HSE06 fit to orders predicts that hexagonal Y₃NiAlS₇ (yttrium nickel aluminum sulfide) (space group P6₃, #173) (transition: Néel) has a Néel temperature in the mean-field approximation from a fit to HSE06 energies of magnetic configurations of 103 K, a Curie-Weiss temperature from HSE06 energy mapping of -103 K, a HSE06 spin-wave bandwidth from exchange constants fitted to magnetic orderings of 27 meV and a HSE06 magnon velocity v_m by the energy-mapping method of 12.4 km/s.

HSE06 fit to orders gives CoPt3O6 (space group Cmmm) (transition: Néel) a Néel temperature in the mean-field approximation from a fit to HSE06 energies of magnetic configurations of 7 K, a Curie-Weiss temperature from HSE06 energy mapping of -4 K, a HSE06 spin-wave bandwidth from exchange constants fitted to magnetic orderings of 2 meV and a HSE06 magnon velocity v_m by the energy-mapping method of 0.8 km/s.

HSE06 fit to orders predicts that rhombohedral Li₄Fe₃AlO₈ (lithium iron aluminum oxide) (space group R-3m, #166) (transition: Néel) has a Néel temperature in the mean-field approximation from a fit to HSE06 energies of magnetic configurations of 120 K, a Curie-Weiss temperature from HSE06 energy mapping of 105 K, a HSE06 spin-wave bandwidth from exchange constants fitted to magnetic orderings of 23 meV and a HSE06 magnon velocity v_m by the energy-mapping method of 0.6 km/s.

HSE06 fit to orders gives triclinic As₂Cu₅O₁₀ (space group P-1, #2) (transition: Néel) a Néel temperature in the mean-field approximation from a fit to HSE06 energies of magnetic configurations of 74 K and a Curie-Weiss temperature from HSE06 energy mapping of -11 K.

HSE06 fit to orders gives orthorhombic Sr₂Mn₂O₅ (strontium manganese oxide) (space group Pbam, #55) (transition: Néel) a Néel temperature in the mean-field approximation from a fit to HSE06 energies of magnetic configurations of 430 K, a Curie-Weiss temperature from HSE06 energy mapping of -67 K, a HSE06 spin-wave bandwidth from exchange constants fitted to magnetic orderings of 79 meV and a HSE06 magnon velocity v_m by the energy-mapping method of 14.9 km/s.

HSE06 fit to orders predicts that grattarolaite (Fe₃O₇P) (space group R3m, #160) (transition: Néel) has a Néel temperature in the mean-field approximation from a fit to HSE06 energies of magnetic configurations of 482 K, a Curie-Weiss temperature from HSE06 energy mapping of -812 K, a HSE06 spin-wave bandwidth from exchange constants fitted to magnetic orderings of 62 meV and a HSE06 magnon velocity v_m by the energy-mapping method of 21.5 km/s.

HSE06 fit to orders gives monoclinic K₂CoPt₂S₄ (potassium cobalt platinum sulfide) (space group C2/m, #12) (transition: Néel) a Néel temperature in the mean-field approximation from a fit to HSE06 energies of magnetic configurations of 40 K, a Curie-Weiss temperature from HSE06 energy mapping of -40 K, a HSE06 spin-wave bandwidth from exchange constants fitted to magnetic orderings of 21 meV and a HSE06 magnon velocity v_m by the energy-mapping method of 16.9 km/s.

HSE06 fit to orders gives monoclinic Ge₂O₇V₂ (space group C2/c, #15) (transition: Néel) a Néel temperature in the mean-field approximation from a fit to HSE06 energies of magnetic configurations of 59 K, a Curie-Weiss temperature from HSE06 energy mapping of -53 K, a HSE06 spin-wave bandwidth from exchange constants fitted to magnetic orderings of 16 meV and a HSE06 magnon velocity v_m by the energy-mapping method of 5.8 km/s.

HSE06 fit to orders gives tetragonal SrCo₂V₂O₈ (strontium cobalt vanadate) (space group I4₁cd, #110) (transition: Néel) a Néel temperature in the mean-field approximation from a fit to HSE06 energies of magnetic configurations of 54 K and a Curie-Weiss temperature from HSE06 energy mapping of -43 K.

HSE06 fit to orders gives monoclinic Fe₂O₅P (space group C2/c, #15) (transition: Néel) a Néel temperature in the mean-field approximation from a fit to HSE06 energies of magnetic configurations of 631 K, a Curie-Weiss temperature from HSE06 energy mapping of 195 K, a HSE06 spin-wave bandwidth from exchange constants fitted to magnetic orderings of 140 meV and a HSE06 magnon velocity v_m by the energy-mapping method of 11.3 km/s.

HSE06 fit to orders gives Sr3Fe2O5 (space group Immm) (transition: Néel) a Néel temperature in the mean-field approximation from a fit to HSE06 energies of magnetic configurations of 410 K, a Curie-Weiss temperature from HSE06 energy mapping of -404 K, a HSE06 spin-wave bandwidth from exchange constants fitted to magnetic orderings of 54 meV and a HSE06 magnon velocity v_m by the energy-mapping method of 23.5 km/s.

HSE06 fit to orders gives tetragonal FeSbO₄ (ferric antimonate) (space group I4₁md, #109) (transition: Néel) a Néel temperature in the mean-field approximation from a fit to HSE06 energies of magnetic configurations of 314 K, a Curie-Weiss temperature from HSE06 energy mapping of -433 K, a HSE06 spin-wave bandwidth from exchange constants fitted to magnetic orderings of 34 meV and a HSE06 magnon velocity v_m by the energy-mapping method of 10.3 km/s.

HSE06 fit to orders predicts that rhombohedral Mg₂AlCr₃S₈ (magnesium aluminum chromium sulfide) (space group R-3m, #166) (transition: Néel) has a Néel temperature in the mean-field approximation from a fit to HSE06 energies of magnetic configurations of 165 K, a Curie-Weiss temperature from HSE06 energy mapping of 132 K, a HSE06 spin-wave bandwidth from exchange constants fitted to magnetic orderings of 46 meV and a HSE06 magnon velocity v_m by the energy-mapping method of 2.8 km/s.

HSE06 fit to orders predicts that orthorhombic BaFe₂O₄ (barium monoferrite) (space group Cmc2₁, #36) (transition: Néel) has a Néel temperature in the mean-field approximation from a fit to HSE06 energies of magnetic configurations of 1257 K, a Curie-Weiss temperature from HSE06 energy mapping of -1269 K, a HSE06 spin-wave bandwidth from exchange constants fitted to magnetic orderings of 131 meV and a HSE06 magnon velocity v_m by the energy-mapping method of 36.3 km/s.